Calculated properties

## α-cristobalite SiO₂(101) with a single-silanol density of 4.9 nm⁻², band of the O-H stretch of hydrogen-bonded OH bonded to Si (2 modes per cell) at the reacting site before the step Hf-O-H* + SiCl4 → Hf-O-SiCl3* + HCl (earlier: HfCl4 binds at O-H and loses Cl as HCl, then H2O replaces the grafted group's Cl with OH, releasing HCl (three times)), 1.6 nm² cell
PBEsol results
remark: not checked against measurements; rough, from few k-points
absolute IR intensity A per cell (E ∥ surface, both directions summed): 3400 km/mol

## Al₂O₃ (amorphous, surface OH: 7.2 nm⁻²), band of the bend of OH bonded to three Al (the higher in wavenumber of 2 such; one mode per cell), 1.1 nm² cell
rev-vdW-DF2 results
remark: not checked against measurements; one small patch, and a learned potential made the glass
integrated IR absorption intensity per cell, polarised along the surface normal: 0.0 km/mol

## β-Si₃N₄(0001) with NH₂ and NH coverages of 6.0 and 6.0 nm⁻², band of the scissor of NH2 bonded to Si (one mode per cell) at the reacting site before the step N-MoCl4* + NH3 → N-MoCl3(NH2)* + HCl (earlier: MoCl5 binds at N-H and loses Cl as HCl; one surface proton had also moved), 1.5 nm² cell
r2SCAN+rVV10 results
remark: not checked against measurements
integrated IR absorption intensity per cell, polarised along the surface normal: 22 km/mol

## Si(001)-2×1 surface without adsorbates, band of the twist of SiH2 bonded to C and Ge (mixed with the rock of CH3 bonded to Si; one mode per cell) at the reacting site after the step SiH3CH3(g) → SiH2CH3* + H* (at neighbouring atoms of two dimers in one row (bare Ge and bare Ge)), 2.4 nm² cell
PBEsol results
remark: not checked against measurements; the product may have lower forms; rough, from few k-points
absolute IR intensity A per cell (E ∥ surface, both directions summed): 49 km/mol

## (101̄0) face of AlN whose topmost Al atoms each carry one NH₂ and whose topmost N atoms each carry one H, band of the antisymmetric Hf-N stretch of N bonded to two C and Hf (mixed with the rock of CH3 bonded to N; one mode per cell) at the reacting site after the step N-H* + Hf(NMe2)4 → N-Hf(NMe2)3* + HNMe2, 0.9 nm² cell
rev-vdW-DF2 results
remark: not checked against measurements; the product may have lower forms; less sure, as it couples to atoms that were held
integrated IR absorption intensity per cell, polarised along the surface normal: 0.0 km/mol

## otherwise hydrogen-terminated Ge(110) surface, band of the symmetric Ge-H stretch of GeH3 bonded to Ge (one mode per cell) at the reacting site before the step GeH3* → GeH* + H2(g) (at two bonded surface atoms (Ge-GeH3 and Ge-H)), 1.4 nm² cell
r2SCAN+rVV10 results
remark: not checked against measurements; this method's intensities are noisy on Si and Ge, and weak ones by twofold or more
integrated IR absorption intensity per cell, polarised along the surface normal: 47 km/mol

## OH-covered monoclinic HfO₂(1̄11) (2.3 terminal OH nm⁻², 2.3 bridging OH nm⁻², 2.3 H₂O nm⁻²), band of the bend of OH bonded to two Hf (the higher in wavenumber of 2 such; 3 modes per cell), 1.3 nm² cell
PBEsol results
remark: not checked against measurements; rough, from few k-points
absolute IR intensity A per cell (E ∥ surface, both directions summed): 330 km/mol

## GaN(0001) with 0.75 ML NH₂ and 0.25 ML NH₃ on the top-layer Ga atoms, band of the scissor of NH2 bonded to Ga (mixed with the antisymmetric deformation of NH3 bonded to Ga; the 2nd highest in wavenumber of 4 such; 3 modes per cell), 1.0 nm² cell
PBEsol results
remark: not checked against measurements; the slab has an unscreened polarization field; rough, from few k-points
absolute IR intensity A per cell (E ∥ surface, both directions summed): 36 km/mol